{"compound": "monoclinic InSc2Y3N6", "space_group": "Cm", "system": "biaxially strained by -2% in the (001) plane", "method": "SevenNet-l3i5 (machine-learned potential)", "elastic strain energy [meV atom⁻¹]": 11.76, "mean in-plane normal stress in the tension-positive convention [GPa]": -7.127}
{"compound": "monoclinic Mo2WTaSe8", "space_group": "Cm", "system": "[001] axis strained uniaxially by +2.25%", "method": "PBE+D3(BJ)", "elastic strain energy [meV atom⁻¹]": 5.164, "uniaxial tensile stress (negative in compression) [GPa]": 3.672}
{"compound": "orthorhombic AlInZnO4", "space_group": "Imma", "system": "[010] axis strained uniaxially by -3%", "method": "r²SCAN", "elastic strain energy [meV atom⁻¹]": 6.742, "uniaxial tensile stress (negative in compression) [GPa]": -6.548}
{"compound": "monoclinic HfGe2Si3N8", "space_group": "C2", "system": "biaxially strained by -1% in the (001) plane", "method": "PBEsol", "elastic strain energy [meV atom⁻¹]": 2.731, "mean in-plane normal stress in the tension-positive convention [GPa]": -3.954}